BiSb$_3$O$_6$ [Pnma, no. 62] was studied in r2SCAN meta-GGA, where its formation energy equals -1.37 eV per atom.